DFT results

Q: What does r2SCAN+rVV10 give for wurtzite-stannite CdLi2GeS4?
A: The electron effective mass for density of states calculations is 0.30 m_0, the valence-band DOS effective mass is 2.05 m_0, the minimum interband spacing to the next-higher band over near-edge electron states is 0.42 eV, the lightest principal electron mass is 0.21 m_0, the maximum directional electron effective mass is 0.38 m_0 and the abs(Ec↑ − Ec↓) is 0.00 eV.

Q: What does a calculation of effective masses (r2SCAN on HSE06's structure, without spin-orbit coupling) give for sp-beryllium phosphorus nitride?
A: The electron effective mass for density of states calculations is 1.01 m_0, the valence-band DOS effective mass is 6.04 m_0, the mean hole effective mass mh* is 0.82 m_0, the minimum interband spacing to the next-higher band over near-edge electron states is 0.00 eV, the lightest principal electron mass is 0.48 m_0 and the maximum directional electron effective mass is 0.48 m_0.

Task: estimate the r2SCAN, without spin-orbit coupling, at 300 K result for Cu3VSe2S2 (space group Cmm2).
Answer: electron effective mass for density of states calculations 3.64 m_0 and valence-band DOS effective mass 1.11 m_0

Q: What does a calculation of effective masses (r2SCAN on HSE06's structure, without spin-orbit coupling) give for rhombohedral SrBaNBr (space group No. 160)?
A: The electron effective mass for density of states calculations is 1.46 m_0, the valence-band DOS effective mass is 25.23 m_0, the mean hole effective mass mh* is 9.20 m_0, the minimum interband spacing to the next-higher band over near-edge electron states is 1.98 eV, the lightest principal electron mass is 0.59 m_0 and the maximum directional electron effective mass is 0.71 m_0.

Task: estimate the a calculation of effective masses (r2SCAN on HSE06's structure, without spin-orbit coupling) result for orthorhombic AlGaBr4 (space group No. 52).
Answer: electron effective mass for density of states calculations 2.83 m_0, valence-band DOS effective mass 10.28 m_0, mean hole effective mass mh* 9.49 m_0, minimum interband spacing to the next-higher band over near-edge electron states 0.00 eV, lightest principal electron mass 1.03 m_0 and maximum directional electron effective mass 2.50 m_0

Q: What does a calculation of effective masses (r2SCAN on HSE06's structure, without spin-orbit coupling) give for tetragonal InPS4 (space group No. 82)?
A: The electron effective mass for density of states calculations is 0.84 m_0, the valence-band DOS effective mass is 1.72 m_0, the mean hole effective mass mh* is 1.11 m_0, the minimum interband spacing to the next-higher band over near-edge electron states is 0.50 eV, the lightest principal electron mass is 0.66 m_0 and the maximum directional electron effective mass is 0.73 m_0.

Q: What does a calculation of effective masses (r2SCAN on HSE06's structure, without spin-orbit coupling) give for spinel CdLu2S4?
A: The electron effective mass for density of states calculations is 0.26 m_0, the valence-band DOS effective mass is 2.41 m_0, the mean hole effective mass mh* is 0.98 m_0, the minimum interband spacing to the next-higher band over near-edge electron states is 1.17 eV, the lightest principal electron mass is 0.27 m_0 and the maximum directional electron effective mass is 0.27 m_0.

Q: What does r2SCAN+rVV10 give for trigonal TiLi2Cl6 (space group No. 162)?
A: The electron effective mass for density of states calculations is 13.96 m_0, the valence-band DOS effective mass is 4.00 m_0, the minimum interband spacing to the next-higher band over near-edge electron states is 0.03 eV, the lightest principal electron mass is 5.79 m_0, the maximum directional electron effective mass is 12.91 m_0 and the abs(Ec↑ − Ec↓) is 0.00 eV.

Q: What does r2SCAN give for ilmenite-type zinc metastannate (space group No. 148)?
A: The electron effective mass for density of states calculations is 0.23 m_0, the valence-band DOS effective mass is 12.23 m_0, the minimum interband spacing to the next-higher band over near-edge electron states is 3.98 eV, the lightest principal electron mass is 0.23 m_0, the maximum directional electron effective mass is 0.24 m_0 and the abs(Ec↑ − Ec↓) is 0.00 eV.

Q: What does r2SCAN+rVV10, without spin-orbit coupling, at 300 K give for trigonal Zn2CaP2 (space group No. 164)?
A: The electron effective mass for density of states calculations is 1.24 m_0 and the valence-band DOS effective mass is 0.69 m_0.

Q: What does r2SCAN+rVV10 give for tetragonal SnHgLi2Se4 (space group No. 121)?
A: The electron effective mass for density of states calculations is 0.17 m_0, the valence-band DOS effective mass is 1.96 m_0, the minimum interband spacing to the next-higher band over near-edge electron states is 1.97 eV, the lightest principal electron mass is 0.16 m_0, the maximum directional electron effective mass is 0.21 m_0 and the abs(Ec↑ − Ec↓) is 0.00 eV.

Q: What does a calculation of effective masses (r2SCAN on HSE06's structure, without spin-orbit coupling) give for wurtzite magnesium telluride?
A: The electron effective mass for density of states calculations is 0.20 m_0, the valence-band DOS effective mass is 2.05 m_0, the mean hole effective mass mh* is 1.37 m_0, the minimum interband spacing to the next-higher band over near-edge electron states is 0.33 eV, the lightest principal electron mass is 0.19 m_0 and the maximum directional electron effective mass is 0.21 m_0.

Task: estimate the r2SCAN result for CdAs2O6 (space group P-31m).
Answer: electron effective mass for density of states calculations 0.29 m_0, valence-band DOS effective mass 8.54 m_0, minimum interband spacing to the next-higher band over near-edge electron states 2.92 eV, lightest principal electron mass 0.28 m_0, maximum directional electron effective mass 0.33 m_0 and abs(Ec↑ − Ec↓) 0.00 eV

Task: estimate the r2SCAN result for zinc-blende cadmium telluride.
Answer: electron effective mass for density of states calculations 0.09 m_0, valence-band DOS effective mass 1.74 m_0, minimum interband spacing to the next-higher band over near-edge electron states 3.76 eV, lightest principal electron mass 0.10 m_0, maximum directional electron effective mass 0.10 m_0 and abs(Ec↑ − Ec↓) 0.00 eV
Measurements on it find an electron mass of 0.096 m_e (298 K, density-of-states).

Q: What does a calculation of effective masses (r2SCAN on HSE06's structure, without spin-orbit coupling) give for rhombohedral Zn4Te3Se (space group No. 160)?
A: The electron effective mass for density of states calculations is 0.14 m_0, the valence-band DOS effective mass is 1.29 m_0, the mean hole effective mass mh* is 0.58 m_0, the minimum interband spacing to the next-higher band over near-edge electron states is 1.17 eV, the lightest principal electron mass is 0.14 m_0 and the maximum directional electron effective mass is 0.16 m_0.

Q: What does r2SCAN+rVV10 give for Te2O5 (space group P21)?
A: The electron effective mass for density of states calculations is 1.28 m_0, the valence-band DOS effective mass is 4.76 m_0, the minimum interband spacing to the next-higher band over near-edge electron states is 2.03 eV, the lightest principal electron mass is 0.56 m_0, the maximum directional electron effective mass is 2.56 m_0 and the abs(Ec↑ − Ec↓) is 0.00 eV.

Q: What does r2SCAN+rVV10 give for tetragonal ZnLi2SiSe4 (space group No. 121)?
A: The electron effective mass for density of states calculations is 0.23 m_0, the valence-band DOS effective mass is 3.08 m_0, the minimum interband spacing to the next-higher band over near-edge electron states is 0.54 eV, the lightest principal electron mass is 0.21 m_0, the maximum directional electron effective mass is 0.29 m_0 and the abs(Ec↑ − Ec↓) is 0.00 eV.

Task: estimate the r2SCAN+rVV10, without spin-orbit coupling, at 300 K result for monoclinic SnCdAg2SeS3 (space group No. 8).
Answer: electron effective mass for density of states calculations 0.11 m_0 and valence-band DOS effective mass 1.23 m_0

Q: What does r2SCAN give for orthorhombic Mg2GeSiN4 (space group No. 31)?
A: The electron effective mass for density of states calculations is 0.32 m_0, the valence-band DOS effective mass is 4.48 m_0, the minimum interband spacing to the next-higher band over near-edge electron states is 1.59 eV, the lightest principal electron mass is 0.23 m_0, the maximum directional electron effective mass is 0.40 m_0 and the abs(Ec↑ − Ec↓) is 0.00 eV.

Q: What does r2SCAN give for tetragonal Al2MgGeN4 (space group No. 121)?
A: The electron effective mass for density of states calculations is 0.34 m_0, the valence-band DOS effective mass is 6.29 m_0, the minimum interband spacing to the next-higher band over near-edge electron states is 0.12 eV, the lightest principal electron mass is 0.29 m_0, the maximum directional electron effective mass is 0.50 m_0 and the abs(Ec↑ − Ec↓) is 0.00 eV.

Task: estimate the a calculation of effective masses (r2SCAN on HSE06's structure, without spin-orbit coupling) result for rhombohedral MoCa3O6 (space group No. 148).
Answer: electron effective mass for density of states calculations 4.72 m_0, valence-band DOS effective mass 14.79 m_0, mean hole effective mass mh* 5.44 m_0, minimum interband spacing to the next-higher band over near-edge electron states 0.09 eV, lightest principal electron mass 2.22 m_0 and maximum directional electron effective mass 2.72 m_0